compound	space group	case	method	remark	result	experiment
CaHf3N4	P63/mmc	(0001) surface	DFT-r2SCAN	on (0001), next to Ca	dissociative chemisorption energy of H2O with fragments on neighbouring sites at the r²SCAN level -3.63 eV	-
CaY3Ag4	P4/mmm	-	DFT-r2SCAN	-	D_calc 6.38 g cm⁻³; signed distance to the hull of all other phases (positive above) 11 meV/atom; cohesive energy per atom 3.55 eV atom⁻¹; DOS at the Fermi level 0.64 per eV per atom	-
CuInTe2	I-42d	no spin	HSE06+D3	-	theoretical electronic band gap 1.21 eV	CuInTe2 (I-42d): band gap 0.96 eV
Al6Mg4O12Te(111) surface	I-43m, No. 217	-	DFT-r2SCAN	may be polar	E_surf 1.78 J/m^2	-